Hartree-Fock gives hexagonal KSe (dipotassium diselenide) in #194 a softest optical mode frequency at q = 0 (negative if unstable) of 34.87 1/cm.

PBEsol predicts that orthorhombic PtRh2 in #63 has a softest optical mode frequency at q = 0 (negative if unstable) of 103.8 1/cm, a λe-ph of 0.597 and an electron mean free path (EMFP) at 300 K of 3.540 nm.

r2SCAN gives orthorhombic Nb5W in #65 a softest optical mode frequency at q = 0 (negative if unstable) of 114.7 1/cm.

HSE06 gives tetragonal FrNa2TaO4 in #121 a softest optical mode frequency at q = 0 (negative if unstable) of 72.75 1/cm.